Computed values

[r²SCAN+rVV10] GeS2 glass, one HCl molecule, at one cell's bottleneck, in a ring of 12 Ge and 12 S atoms, centred 2.68 Å from the nearest atom of the undisturbed glass, closest contact H to S 2.26 Å (remark: a learned potential made the glass; for the intact gas, which may also react with the glass; the top is approximate, as no saddle converged): length of the hop over the barrier = 3.8 Å, largest net move of an atom of the glass in the hop over the barrier = 0.3 Å, barrier of that single hop from its shallower side (at coarser settings) = 0.32 eV, barrier of that single hop from its deeper side (at coarser settings) = 0.41 eV
[r²SCAN+rVV10] amorphous GeSe, one He atom, at one cell's bottleneck, centred 2.15 Å from the nearest atom of the undisturbed glass, closest contact He to Se 2.60 Å (remark: a learned potential made the glass): length of the hop over the barrier = 4.9 Å, largest net move of an atom of the glass in the hop over the barrier = 0.2 Å, barrier of that single hop from its shallower side (at coarser settings) = 0.20 eV, barrier of that single hop from its deeper side (at coarser settings) = 0.39 eV
[r²SCAN+rVV10] Si40O70 model of amorphous SiOₓ with x = 1.75, one He atom, at one cell's bottleneck, in a ring of 10 Si and 9 O atoms, centred 2.19 Å from the nearest atom of the undisturbed glass, closest contact He to O 2.36 Å (remark: the glass is a bond-switching model): length of the hop over the barrier = 5.8 Å, largest net move of an atom of the glass in the hop over the barrier = 0.0 Å, barrier of that single hop from its shallower side (at coarser settings) = 0.29 eV, barrier of that single hop from its deeper side (at coarser settings) = 0.30 eV
[r²SCAN+rVV10] Si22C22O33H66 model of organosilicate glass (SiCOH) with a methyl-to-silicon ratio of 1, one Kr atom, bottleneck of one cell, d(center–nearest atom) = 1.75 Å in the unperturbed host, guest–host d_min = 2.79 Å for Kr···H (remark: the glass is a bond-switching model; the barrier is only a lower bound for its path; one of the path's saddles is unconfirmed, so the barrier may be too low): length of the hop over the barrier = 3.3 Å, largest net move of an atom of the glass in the hop over the barrier = 1.0 Å, barrier of that single hop from its shallower side (at coarser settings) = 0.00 eV, barrier of that single hop from its deeper side (at coarser settings) = 0.24 eV
[r²SCAN+rVV10] amorphous HfAl2O5, one H2 molecule, at one cell's bottleneck, in a ring of 4 Al, 2 Hf and 6 O atoms, centred 1.5 Å from the nearest atom of the undisturbed glass, closest contact H to O 2.08 Å (remark: a learned potential made the glass; for the intact gas, which may also react with the glass): length of the hop over the barrier = 3.5 Å, largest net move of an atom of the glass in the hop over the barrier = 0.8 Å, barrier of that single hop from its shallower side (at coarser settings) = 0.62 eV, barrier of that single hop from its deeper side (at coarser settings) = 0.68 eV
[r²SCAN+rVV10] Al2SiO5 glass, one Kr atom, at one cell's bottleneck, in a ring of 3 Al, 4 Si and 7 O atoms, centred 0.95 Å from the nearest atom of the undisturbed glass, closest contact Kr to Al 2.56 Å (remark: a learned potential made the glass; bonds of the glass change): length of the hop over the barrier = 5.9 Å, largest net move of an atom of the glass in the hop over the barrier = 0.6 Å, barrier of that single hop from its shallower side (at coarser settings) = 1.64 eV, barrier of that single hop from its deeper side (at coarser settings) = 3.37 eV
[r²SCAN+rVV10] TiSi2O6 glass, one triplet O2 molecule, at one cell's bottleneck, in a ring of 3 Ti, 4 Si and 7 O atoms, centred 1.98 Å from the nearest atom of the undisturbed glass, closest contact O to O 2.39 Å (remark: a learned potential made the glass; the search can miss sites where the gas takes an electron or reacts): length of the hop over the barrier = 5.0 Å, largest net move of an atom of the glass in the hop over the barrier = 0.2 Å, barrier of that single hop from its shallower side (at coarser settings) = 0.60 eV, barrier of that single hop from its deeper side (at coarser settings) = 0.79 eV
[r²SCAN+rVV10] In2O3 glass, one He atom, at one cell's bottleneck, in a ring of 3 In and 3 O atoms, centred 1.82 Å from the nearest atom of the undisturbed glass, closest contact He to O 2.03 Å (remark: a learned potential made the glass): length of the hop over the barrier = 7.5 Å, largest net move of an atom of the glass in the hop over the barrier = 0.1 Å, barrier of that single hop from its shallower side (at coarser settings) = 1.60 eV, barrier of that single hop from its deeper side (at coarser settings) = 1.74 eV
[r²SCAN+rVV10] Zr2Al2O7 glass, one N2 molecule, at one cell's bottleneck, in a ring of 3 Al, 2 Zr and 5 O atoms, centred 1.27 Å from the nearest atom of the undisturbed glass, closest contact N to O 2.07 Å (remark: a learned potential made the glass; bonds of the glass change; for the intact gas, which may also react with the glass; the gas is partly an ion, which semilocal DFT favours; one of the path's saddles is unconfirmed, so the barrier may be too low; a lower path may be missing): length of the hop over the barrier = 3.1 Å, largest net move of an atom of the glass in the hop over the barrier = 1.1 Å, barrier of that single hop from its shallower side (at coarser settings) = 0.17 eV, barrier of that single hop from its deeper side (at coarser settings) = 2.15 eV
[r²SCAN+rVV10] Ta2O5 glass, one Ne atom, at one cell's bottleneck, in a ring of 5 Ta and 5 O atoms, centred 1.79 Å from the nearest atom of the undisturbed glass, closest contact Ne to O 2.19 Å (remark: a learned potential made the glass): length of the hop over the barrier = 6.2 Å, largest net move of an atom of the glass in the hop over the barrier = 0.5 Å, barrier of that single hop from its shallower side (at coarser settings) = 1.42 eV, barrier of that single hop from its deeper side (at coarser settings) = 1.87 eV
[r²SCAN+rVV10] amorphous Nb2O5, one H2O molecule, at one cell's bottleneck, centred 2.38 Å from the nearest atom of the undisturbed glass, closest contact H to O 1.65 Å (remark: a learned potential made the glass; bonds of the glass change; for the intact gas, which may also react with the glass; a lower path may be missing): length of the hop over the barrier = 2.3 Å, largest net move of an atom of the glass in the hop over the barrier = 0.9 Å, barrier of that single hop from its shallower side (at coarser settings) = 0.67 eV, barrier of that single hop from its deeper side (at coarser settings) = 1.12 eV
[r²SCAN+rVV10] MgAl2O4 glass, one Ar atom, at one cell's bottleneck, in a ring of 4 Al, 1 Mg and 5 O atoms, centred 1.12 Å from the nearest atom of the undisturbed glass, closest contact Ar to Al 2.24 Å (remark: a learned potential made the glass; bonds of the glass change; a lower path may be missing): length of the hop over the barrier = 3.1 Å, largest net move of an atom of the glass in the hop over the barrier = 0.5 Å, barrier of that single hop from its shallower side (at coarser settings) = 0.64 eV, barrier of that single hop from its deeper side (at coarser settings) = 1.16 eV
[r²SCAN+rVV10] amorphous SiO2 of ordinary density, built by bond switching, one HF molecule, at one cell's bottleneck, in a ring of 7 Si and 7 O atoms, centred 2.41 Å from the nearest atom of the undisturbed glass, closest contact H to O 1.66 Å (remark: the glass is a bond-switching model): length of the hop over the barrier = 2.6 Å, largest net move of an atom of the glass in the hop over the barrier = 0.1 Å, barrier of that single hop from its shallower side (at coarser settings) = 0.06 eV, barrier of that single hop from its deeper side (at coarser settings) = 0.18 eV